Compound & Symmetry & System & Method & Result \\
\hline
Al$_{4}$Ga$_{3}$P$_{5}$As$_{2}$ & No. 160 & - & PBEsol & E$_{f}$ -0.5 eV per atom \\
V$_{2}$PBr & No. 38 & at 5 GPa & PBE & distance from P to its farthest first-shell neighbor 2.464 angstrom; volume change -13.61 % \\